ωB97X-D3(BJ) run on transition state for the gas-phase silylation reaction MoCl5 + SiHCl3 → Mo(SiCl3)Cl4 + HCl, on the doublet potential energy surface finished: breaking Mo–Cl bond length = 2.60 Å, Mayer bond order (MBO) of the Mo–Cl bond being broken = 0.65, breaking H–Si bond length = 1.72 Å, Mayer bond order (MBO) of the H–Si bond being broken = 0.30, length of the developing molybdenum–silicon bond = 2.81 Å, Mayer bond order (MBO) of the Mo–Si bond being formed = 0.56
ωB97X-D3(BJ) run on gas-phase reaction MoCl5 + Si(NH2)4 → Mo(NHSi(NH2)3)Cl4 + HCl, second reactant: a molecular model of an amino group; surface modeled: silicon nitride finished: Mo–Cl interatomic distance for the bond that reacts in the first reactant = 2.28 Å, Mo–Cl Mayer bond order in the first reactant (reacting bond) = 1.13, Hirshfeld charge of Mo in the first reactant = 0.65 e, length of the reacting H–N bond in the second reactant = 1.01 Å, Mayer bond index for the H-N bond that reacts in the second reactant = 0.95
ωB97X-D3(BJ) run on entrance-channel complex of the gas-phase MoCl5 + Si(NH2)4 → Mo(NHSi(NH2)3)Cl4 + HCl reaction, doublet; second reactant: a molecular model of an amino group; surface modeled: silicon nitride finished: length of the Mo–Cl bond that is cleaved in the reaction = 2.30 Å, Mayer bond order of the Mo–Cl bond broken in the reaction = 1.09, length of the H–N bond that is cleaved in the reaction = 1.02 Å, Mayer bond order of the H–N bond broken in the reaction = 0.91, r_Mo–N (bond formed during the reaction) = 2.26 Å, MBO of the Mo–N bond that forms in the reaction = 0.51
ωB97X-D3(BJ) run on insertion reaction MoOCl3 + SiH2 → MoO(SiH2Cl)Cl2 in the gas phase finished: Mo–Cl interatomic distance for the bond that reacts in the first reactant = 2.24 Å, Mo–Cl Mayer bond order in the first reactant (reacting bond) = 1.09, Hirshfeld charge of Mo in the first reactant = 0.76 e
PBE0-D3(BJ) run on gaseous MoOCl finished: d(Mo-Cl), central atom to ligand = 2.282 Å, d(Mo-O), central atom to ligand = 1.661 Å, partial charge on the central Mo from intrinsic atomic orbitals = 0.96 e, central-atom Mo net charge from Bader charge analysis = 1.43 e
ωB97X-D3(BJ) run on the gas-phase insertion MoO2Cl2 + SiH2 → MoO2(SiH2Cl)Cl finished: Mo–Cl interatomic distance for the bond that reacts in the first reactant = 2.24 Å, Mo–Cl Mayer bond order in the first reactant (reacting bond) = 1.00, Hirshfeld charge of Mo in the first reactant = 0.89 e
ωB97X-D3(BJ) run on homogeneous gas reaction MoO2Cl2 + SiH3 → MoO2Cl + SiH3Cl (abstraction route) finished: Mo–Cl interatomic distance for the bond that reacts in the first reactant = 2.24 Å, Mo–Cl Mayer bond order in the first reactant (reacting bond) = 1.00, Hirshfeld charge of Mo in the first reactant = 0.89 e
ωB97X-D3(BJ) run on transition state for gas-phase ligand exchange between MoOCl4 and Al(C2H5)3 to give MoO(C2H5)Cl3 and Al(C2H5)2Cl, on the singlet surface finished: breaking Mo–Cl bond length = 2.90 Å, Mayer bond order (MBO) of the Mo–Cl bond being broken = 0.35, breaking Al–C bond length = 2.51 Å, Mayer bond order (MBO) of the Al–C bond being broken = 0.14, length of the developing molybdenum–carbon bond = 2.27 Å, Mayer bond order (MBO) of the Mo–C bond being formed = 0.84
ωB97X-D3(BJ) run on reaction intermediate of MoOCl4 + Al(CH3)3 → MoO(CH3)Cl3 + Al(CH3)2Cl (ligand exchange, gas phase), spin multiplicity 1, containing both the breaking and the forming bonds finished: length of the Mo–Cl bond that is cleaved in the reaction = 2.51 Å, Mayer bond order of the Mo–Cl bond broken in the reaction = 0.64, length of the Al–C bond that is cleaved in the reaction = 2.08 Å, Mayer bond order of the Al–C bond broken in the reaction = 0.59, r_Mo–C (bond formed during the reaction) = 2.51 Å, MBO of the Mo–C bond that forms in the reaction = 0.54
ωB97X-V run on reaction intermediate of MoCl4 + Al(CH3)3 → Mo(CH3)Cl3 + Al(CH3)2Cl (ligand exchange, gas phase), triplet electronic state, with both the bonds the reaction breaks and those it forms finished: length of the Mo–Cl bond that is cleaved in the reaction = 2.64 Å, Mayer bond order of the Mo–Cl bond broken in the reaction = 0.48, length of the Al–C bond that is cleaved in the reaction = 2.12 Å, Mayer bond order of the Al–C bond broken in the reaction = 0.51, r_Mo–C (bond formed during the reaction) = 2.28 Å, MBO of the Mo–C bond that forms in the reaction = 0.70
ωB97X-D3(BJ) run on vapor-phase ligand metathesis of MoO2I2 with Al(CH3)2Cl giving MoO2ClI and Al(CH3)2I finished: Mo-Cl bond length in the first product (bond formed by the reaction) = 2.24 Å, Mayer bond index for the Mo-Cl bond formed in the first product = 1.00, Hirshfeld charge q(Mo) in the first product = 0.82 e, Al–I internuclear separation for the new bond in the second-listed product = 2.47 Å, MBO(Al–I) for the new bond in the second product = 1.13, Hirshfeld atomic charge of Al in the second reaction product = 0.53 e
ωB97X-D3(BJ) run on gaseous MoCl(NMe2), name: chloro(dimethylamido)molybdenum finished: Mo–Cl separation = 2.314 Å, Mo–N separation = 1.925 Å, θ(Cl–Mo–N) = 139 °